First-principles data

Q: What does r²SCAN give for the (Bi<sub>Si</sub>–N<sub>i</sub>) defect complex in diamond cubic silicon (No. 227) (charge state 0) (remark: such values missed their lab check; one k-point can split like atoms by about 0.3 eV; the frozen core may make Si's shifts 10 to 20% too large)?
A: The initial-state Si 2p core-level shift ΔE<sub>B</sub> with respect to the perfect crystal for the atom at 4.4 Å from the defect centre is -0.06 eV, the initial-state Si 2p core-level shift ΔE<sub>B</sub> with respect to the perfect crystal for the atom at 4.5 Å from the defect centre is -0.15 eV, the Si 2p ΔBE (initial state, defective minus perfect crystal, 2-atom average at 4.7 Å from the defect center) is -0.23 eV and the initial-state Si 2p core-level shift ΔE<sub>B</sub> with respect to the perfect crystal for the atom at 5.5 Å from the defect centre is 0.02 eV.